Computed values

compound	space group	case	method	result
HfWO5 (hafnium tungsten oxide)	Pm, no. 6	[010]–[001] shear strain: +3.6%	DFT (r2SCAN)	mean nearest-neighbor separation 1.888 angstrom; shortest bond length from O to its first coordination sphere 1.758 angstrom; distance from oxygen to the furthest atom in its first coordination sphere 2.112 angstrom
NbP	I41md	-3% biaxial strain in the (110) plane, other dimensions held	DFT-PBEsol	total energy per atom referenced to zero strain 48.84 meV per atom; mean in-plane normal stress in the tension-positive convention -17.67 GPa
TaNbV2O10 (tantalum niobium vanadium oxide)	Pm, no. 6	-	DFT-PBE	shortest bond length from V to its first coordination sphere 1.596 angstrom; distance from vanadium to the furthest atom in its first coordination sphere 1.756 angstrom
Ga3AlIn2N6 (gallium aluminum indium nitride)	P31m, no. 157	-	DFT (LDA)	hole eff. mass (directional harmonic avg.) 0.397 m_0